{"formula": "near-interface Ga dangling bond with three N back-bonds at Si3N4 on both polar faces of Al0.25Ga0.75N", "case": "0.6 Å into the Al0.25Ga0.75N from interface 1, the metal face, (0001), of Al0.25Ga0.75N against Si3N4, total charge +1, reaction: Ga-H + H on an anion → bare Ga + H2", "xc": "HISS", "remark": "one path at one site in one model; not checked against measurements", "initial state (IS) energy with the zero set at the noninteracting neutral dangling bond, gas-phase H2 and Al0.25Ga0.75N valence-band-edge hole [eV]": -4.29, "activated-complex energy relative to an isolated uncharged dangling bond, H2 in vacuum and a hole at the Al0.25Ga0.75N valence-band top [eV]": -2.84, "product-state energy referenced to the neutral dangling bond alone, gaseous H2 and a hole at the valence band edge of Al0.25Ga0.75N [eV]": -3.33}
{"formula": "an N dangling bond (backed by three Ga) near the interface of SiO2 on the polar faces of Al0.25Ga0.75N", "case": "0.9 Å into the Al0.25Ga0.75N from interface 2, the N face, (000-1), of Al0.25Ga0.75N against SiO2, total charge +1, reaction: N-H + H on an anion → bare N + H2", "xc": "r²SCAN", "remark": "one path at one site in one model; not checked against measurements", "initial state (IS) energy with the zero set at the noninteracting neutral dangling bond, gas-phase H2 and Al0.25Ga0.75N valence-band-edge hole [eV]": -5.07}
{"formula": "N dangling bond (backed by three Al) near the interface of Al2O3 on Al0.25Ga0.75N(0001)", "case": "1.1 Å into the Al0.25Ga0.75N from interface 2, the N face, (000-1), of Al0.25Ga0.75N against Al2O3, total charge +1, reaction: among the atoms of N-H + H on an anion, a step that breaks N-H, Al-O and O-H and forms N-H and O-H", "xc": "HSE", "remark": "one path at one site in one model; not checked against measurements", "initial state (IS) energy with the zero set at the noninteracting neutral dangling bond, gas-phase H2 and Al0.25Ga0.75N valence-band-edge hole [eV]": -5.16, "product-state energy referenced to the neutral dangling bond alone, gaseous H2 and a hole at the valence band edge of Al0.25Ga0.75N [eV]": -4.22}